When the point defect Au_Ge in rhombohedral germanium monotelluride (1 in 16) is calculated with MACE-MPA-0 (machine-learned potential), the substitutional energy is 0.31 eV.
When the (112̄0) facet of Be₂Zn₃Se₅ (No. 160) (3.8 Å film) is calculated with HSE06, the computed VBM–CBM gap is 3.89 eV.
When the (010) facet of Ru₃GaAl₂ (No. 65) (6.3 Å film) is calculated with HSE03, the work function is 4.90 eV.
When the point defect Fᵢ⁰ in ordered Mg₀.₅Hg₀.₂₅Zn₀.₂₅S (No. 156) (32-atom cell) is calculated with vdW-DF2 (remark: doubtful), the total spin moment ms of the cell is 0.000 μ_B and the highest spin magnetic moment among all atomic sites is 0.000 μ_B.